{"compound": "ordered GaP0.625As0.375", "space_group": "Pm", "system": "(100) in-plane biaxial strain of +1.5%", "method": "GGA-PBE", "volume [Å³/atom]": 22.4}
{"compound": "Mo2SSe3", "space_group": "Pmn21", "system": "-1.6% biaxial strain in the (001) plane", "method": "MACE-MPA-0+D3(BJ) (machine-learned potential)", "energy relative to the unstrained cell [meV/atom]": 7.951, "mean in-plane stress, positive in tension [GPa]": -4.153}